DFT results

r2SCAN predicts that MgNi2H3 (space group I4/mmm, no. 139) has a H s partial density of states at the Fermi level of 0.031 per eV per atom of any kind.

r2SCAN gives YRuCdH6 (space group R3m, no. 160) a H s partial density of states at the Fermi level of 0.027 per eV per atom of any kind.

r2SCAN predicts that NaMgPdH6 (space group F-43m, no. 216) has a H s partial density of states at the Fermi level of 0.117 per eV per atom of any kind.

PBEsol gives NaPd2H2 (space group P-3m1) a H s partial density of states at the Fermi level of 0.039 per eV per atom of any kind.